Computed values

We ran LDA on Mg7ZnO8 [R-3m] and found that its computed lowest direct band-gap energy E_dir is 3.645 eV.

We ran HSE06+D3(BJ) on Nb₃TeCl₇ [P3m1] and found that its computed lowest direct band-gap energy E_dir is 1.609 eV.

When ZrTiSe₂H₂Br₂ [R3m] is calculated with rVV10, the computed lowest direct band-gap energy E_dir is 1.311 eV.

We ran HSE06+D3(BJ) on Ti₄SnS₁₀ (titanium tin sulfide) [C2/m] and found that its computed lowest direct band-gap energy E_dir is 1.020 eV.

We ran evGW0@PBEsol on AlBrF [P-1] and found that its computed lowest direct band-gap energy E_dir is 5.522 eV.

We ran HSE06 on YGaO3 [Pm-3m] and found that its computed lowest direct band-gap energy E_dir is 5.017 eV and its directional harmonic mean hole mass ⟨1/m_h*⟩⁻¹ is 0.779 m_0.

We ran LDA on Cs₂Rb₂KCuBi₂ [R3̄m] (remark: doubtful: the gap is so narrow that the bands may be crossed or inverted) and found that its computed lowest direct band-gap energy E_dir is 0.188 eV.

We ran B1WC on LiZn₂GaS₄ (lithium zinc gallium sulfide) [I4̄2m] (-0.8% biaxial strain in the (100) plane) and found that its computed lowest direct band-gap energy E_dir is 3.561 eV.